Ti grain-boundary diffusion in the Σ = 11 (113)[1-10] symmetric tilt GB of FCC Al by DFT-r2SCAN (remark: this method missed its lab check; may depend on the cell's width) → activation energy in the easiest direction minus the bulk value -0.59 eV, activation energy in the easiest direction minus the bulk value, plus the segregation energy -0.68 eV
intergranular diffusion of Ru along the Σ5 (210)[001] symmetrical tilt boundary in fcc Rh by RPBE (remark: the same calculation in r2SCAN missed its lab check; not relaxed in its magnetic state) → activation energy in the easiest direction minus the bulk value -1.79 eV, activation energy in the easiest direction minus the bulk value, plus the segregation energy -1.84 eV
Si self-diffusion along the Σ5 (210)[001] symmetric tilt grain boundary in diamond-cubic Si, defect charge 0 by DFT-r2SCAN (remark: not checked against measurements; not relaxed in its magnetic state) → activation energy in the easiest direction minus the bulk value -0.84 eV